Calculated properties

MgF$_{2}$(110) with a TbMg(110) overlayer | r2SCAN+rVV10 | shortest distance across: 2.39 Å | interface dipole: -0.02 eV
CrCl$_{3}$(0001) with a TiAl(001) overlayer | r2SCAN+rVV10 | shortest distance across: 2.42 Å
Pm-3n V3Ge(111) on R-3 CrGeTe3(0001) | r2SCAN+rVV10 | shortest distance across: 2.58 Å | interface dipole: -0.84 eV
CuSbS$_{2}$(001) with a CuAl$_{2}$(101) overlayer | r2SCAN+rVV10 | shortest distance across: 2.28 Å | interface dipole: 0.10 eV
P4/mmm FeNi(100) on Pn-3m Cu2O(110) | r2SCAN+rVV10 | shortest distance across: 1.93 Å | interface dipole: -0.19 eV
HfO$_{2}$(011) (Pbca) with a monoclinic MoO$_{2}$(10$\bar{1}$) overlayer | r2SCAN+rVV10 | shortest distance across: 1.87 Å | interface dipole: 1.60 eV
Ag$_{2}$GeS$_{3}$(100) with a Cu(110) overlayer | r2SCAN+rVV10 | shortest distance across: 2.30 Å | interface dipole: -0.61 eV
Fm-3m Pt(100) on P21/c NdCuS2(011) | r2SCAN+rVV10 | shortest distance across: 2.27 Å | interface dipole: 1.17 eV
Pm-3m Cu3Au(100) on P2/c GdTaO4(001) | r2SCAN+rVV10 | shortest distance across: 2.01 Å | interface dipole: 0.57 eV
LiC(101) with a Mo(100) overlayer | r2SCAN+rVV10 | shortest distance across: 2.05 Å | interface dipole: 1.69 eV
BaH$_{2}$(001) with a Mo$_{2}$C(101) overlayer | r2SCAN+rVV10 | shortest distance across: 1.82 Å | interface dipole: 3.02 eV
hexagonal CdS(11$\bar{2}$0) with a TaTe$_{4}$(100) overlayer | r2SCAN+rVV10 | shortest distance across: 2.87 Å | interface dipole: -0.46 eV
AlGa$_{3}$N$_{4}$(010) [wurtzite (11-20)] with a LuPd(100) overlayer | r2SCAN+rVV10 | shortest distance across: 2.14 Å | interface dipole: -0.16 eV
AlInP$_{2}$(100) [zincblende (110)] with a Co$_{2}$MnSi(110) overlayer | r2SCAN+rVV10 | shortest distance across: 2.21 Å | interface dipole: 0.32 eV
Sr$_{3}$P$_{4}$(100) with a Nb$_{2}$AlC(0001) overlayer | r2SCAN+rVV10 | shortest distance across: 2.42 Å | interface dipole: 0.94 eV
Im-3m Cs(100) on I-42m Cu2CdSiTe4(001) | r2SCAN+rVV10 | shortest distance across: 3.47 Å | interface dipole: -2.96 eV
cubic C(100) with a NiSi(001) overlayer | r2SCAN+rVV10 | shortest distance across: 1.90 Å | interface dipole: -1.30 eV
BAs(110) with a VN(100) overlayer | r2SCAN+rVV10 | shortest distance across: 2.37 Å | interface dipole: -1.50 eV
CaWO$_{4}$(101) with a tetragonal YSi$_{2}$(101) overlayer | r2SCAN+rVV10 | shortest distance across: 2.25 Å | interface dipole: 0.85 eV
AlP(110) with a Co$_{2}$Si(100) overlayer | r2SCAN+rVV10 | shortest distance across: 2.11 Å | interface dipole: -0.87 eV
La$_{2}$SiO$_{5}$(010) with a LaSe(100) overlayer | r2SCAN+rVV10 | shortest distance across: 2.42 Å | interface dipole: 0.62 eV
In$_{2}$O$_{3}$(100) with a HfH$_{2}$(112) overlayer | r2SCAN+rVV10 | shortest distance across: 1.91 Å
Ca$_{3}$SnO(110) with a PtCoO$_{2}$(0001) overlayer | r2SCAN+rVV10 | shortest distance across: 2.21 Å | interface dipole: 5.70 eV
MgV$_{2}$O$_{6}$(001) with a NiSi$_{2}$(111) overlayer | r2SCAN+rVV10 | shortest distance across: 1.72 Å | interface dipole: -0.02 eV